DFT results

| crystal | symmetry | method | calculated VBM–CBM gap [eV] |
|---|---|---|---|
| Mg2MnSe3 | Imm2 | GW (G0W0@r²SCAN) | 3.92 |
| Cs$_2$SCl$_4$ | I4/mmm, no. 139 | r²SCAN+rVV10 | 2.55 |
| SrPd7Sn2P2 | C2/m | HSE | 0.00 |
| Ni$_5$Co$_2$V | Fmm2, no. 42 | r²SCAN | 0.00 |
| PaAcSi$_2$O$_8$ | I$\bar{4}$m2, no. 119 | HSE | 4.28 |
| Rb2PbUSe4 | P2/m | r²SCAN+rVV10 | 0.69 |
| Sn$_2$Rh$_2$Mg$_7$ | Immm, no. 71 | r²SCAN | 0.00 |
| Na3YBi2Se6 | C2/m | r²SCAN+rVV10 | 2.12 |